formula & symmetry & case & functional & electronic density of states near the Fermi level (within about 0.4 eV) [states/eV per atom] & E$_{strained}$ − E$_{unstrained}$ [meV per atom] & average in-plane normal stress (+ tensile, − compressive) [GPa] \\
\hline
HfCo$_4$Al$_8$ & I4/mmm, no. 139 & (110) in-plane biaxial strain of +4.5% & DFT (PBEsol) & 0.631 & 46.37 & 11.44 \\